LDA predicts that fluorite calcium fluoride has a directionally averaged hole effective mass (harmonic mean) of 1.815 mₑ.